First-principles data

Within PBEsol+DMFT, Ga-site In (In_Ga) in Heusler MnRu2Ga (1 in 8) (remark: not the ground state) is found to have a largest long-lived d-shell local moment in the paramagnetic state of 2.946 Bohr magnetons and a maximum equal-time d-shell moment of 3.252 Bohr magnetons.
Within PBEsol+DMFT, a (110) film of VMnAl2 (about 12 Å thick, with Ga for the outermost Al) is found to have a largest long-lived d-shell local moment in the paramagnetic state of 1.761 Bohr magnetons, a maximum equal-time d-shell moment of 2.552 Bohr magnetons and a quasiparticle mass renormalisation of 2.309.
Within PBEsol+DMFT, ZrMnP (space group Pnma) is found to have a largest long-lived d-shell local moment in the paramagnetic state of 1.636 Bohr magnetons and a maximum equal-time d-shell moment of 2.438 Bohr magnetons.
RuNi8 (space group I4/mmm) was studied in PBEsol+DMFT, where its largest long-lived d-shell local moment in the paramagnetic state equals 0.472 Bohr magnetons, its maximum equal-time d-shell moment equals 1.594 Bohr magnetons and its quasiparticle mass renormalisation equals 1.889.
Within PBEsol+DMFT, LaCuO3 (space group R-3c) is found to have a largest long-lived d-shell local moment in the paramagnetic state of 0.108 Bohr magnetons and a maximum equal-time d-shell moment of 0.941 Bohr magnetons.
Within PBEsol+DMFT, Mg4Rh2PtAu (space group R-3m) is found to have a largest long-lived d-shell local moment in the paramagnetic state of 0.000 Bohr magnetons, a maximum equal-time d-shell moment of 0.959 Bohr magnetons and a quasiparticle mass renormalisation of 1.040.
Within PBEsol+DMFT, Cr2Pd6Ni (space group Fmmm) (remark: not the ground state) is found to have a largest long-lived d-shell local moment in the paramagnetic state of 3.699 Bohr magnetons and a maximum equal-time d-shell moment of 3.901 Bohr magnetons.
Within PBEsol+DMFT, Ni-site Pt (Pt_Ni) (site 1 of 4) in Mn3Fe3Co2Ni4 (space group P4mm) (25% Pt) is found to have a largest long-lived d-shell local moment in the paramagnetic state of 2.829 Bohr magnetons and a maximum equal-time d-shell moment of 3.178 Bohr magnetons.
Mn-site Mo (Mo_Mn) in Sc2MnGe2 (space group P4/mbm) (1 in 6) was studied in PBEsol+DMFT (remark: not the ground state), where its largest long-lived d-shell local moment in the paramagnetic state equals 3.279 Bohr magnetons and its maximum equal-time d-shell moment equals 3.479 Bohr magnetons.
Within PBEsol+DMFT, a (100)-oriented surface of NaFeF3 (space group Pnma) (11.3 Å film) is found to have a largest long-lived d-shell local moment in the paramagnetic state of 3.918 Bohr magnetons and a maximum equal-time d-shell moment of 3.929 Bohr magnetons.
WMoSe2Te2 (space group P-3m1) was studied in PBEsol+DMFT, where its largest long-lived d-shell local moment in the paramagnetic state equals 0.046 Bohr magnetons and its maximum equal-time d-shell moment equals 1.774 Bohr magnetons.
Within PBEsol+DMFT, a neutral Ta vacancy (V_Ta) (next to 12 Co and 4 Ta) in Ta3WCo8 (space group P3m1) (36-atom cell) is found to have a largest long-lived d-shell local moment in the paramagnetic state of 0.333 Bohr magnetons and a maximum equal-time d-shell moment of 1.494 Bohr magnetons.
A (0001)-oriented surface of MgNi3 (space group P63/mmc) (6.2 Å film) was studied in PBEsol+DMFT, where its largest long-lived d-shell local moment in the paramagnetic state equals 0.331 Bohr magnetons, its maximum equal-time d-shell moment equals 0.989 Bohr magnetons and its quasiparticle mass renormalisation equals 2.437.
Sb-site Si (Si_Sb) in Y6FeSb2 (space group P-62m) (1 in 6) was studied in PBEsol+DMFT, where its largest long-lived d-shell local moment in the paramagnetic state equals 0.403 Bohr magnetons and its maximum equal-time d-shell moment equals 1.910 Bohr magnetons.
NbSi2C3 (space group Imm2) was studied in PBEsol+DMFT, where its largest long-lived d-shell local moment in the paramagnetic state equals 0.194 Bohr magnetons, its maximum equal-time d-shell moment equals 1.654 Bohr magnetons and its quasiparticle mass renormalisation equals 1.125.
W2MoVO8 (space group Cmm2) was studied in PBEsol+DMFT, where its largest long-lived d-shell local moment in the paramagnetic state equals 0.761 Bohr magnetons, its maximum equal-time d-shell moment equals 1.744 Bohr magnetons and its quasiparticle mass renormalisation equals 1.631.